First-principles data

* α-cristobalite SiO2(101) with 4.9 single silanols per nm², band of the antisymmetric Si-O stretch of O bonded to two Si (one mode per cell) at the reacting site after the step O-H* + SiMe3(NEt2) → O-SiMe2(NEt2)* + CH4, 1.6 nm² cell: PBEsol (remark: not checked against measurements; the product may have lower forms; rough, from few k-points) IR intensity per cell summed over both in-plane directions 150 km/mol